Calculated properties

Q: What does HSE06 (partly with r²SCAN force constants) + T-matrix and Boltzmann transport give for Pd on C's site in 3C-SiC (space group F-43m) (charge +2, no free-carrier scattering, 1e20 defects/cm³) (remark: the same calculation in r2SCAN missed its lab check on dopants that give free carriers; the defect's scattering is probably a little low; may not be converged in the phonon mesh; from a small supercell, whose images affect the defect strongly)?
A: The LTC at 300 K with the defect modelled solely by changes in interatomic force constants is 267 W m⁻¹ K⁻¹.